Crystal  Case  Theory  Remark  Energy (enthalpy) with respect to AbC AcB stacking [meV per unit cell]
an antiparallel bilayer of PtSe2 midway between AbC AcB and AbC BaC stacking  under a vertical pressure of 2 GPa, sites lettered from the bottom, anions in capitals  HSE06-D3(BJ) on r2SCAN+rVV10 geometries  not checked against measurements; sensitive to the layer spacing, which this method didn't relax  64.75